Calculated properties

Calculations on antisite aluminum on the phosphorus sublattice (Al_P) in Sr₃AlP₃ (space group Cmce) (8f (0, 0.21, 0.4)) with r2SCAN+rVV10 with HSE06 band edges yield an E(4+/3+) - E_VBM of 0.09 eV, an E_CBM - E(4+/3+) of 1.71 eV, an E(+/0) - E_VBM of 0.76 eV, a donor ionization energy (+/0) of 1.04 eV, an acceptor ionization energy (0/-) of 1.23 eV and an E_CBM - E(0/-) of 0.56 eV.
Calculations on the (001) surface of HoNiSi₂ (space group Cmcm) (terminated by HoNiSi₂ over HoNiSi₂) with r2SCAN meta-GGA yield an electron work function of 4.18 eV.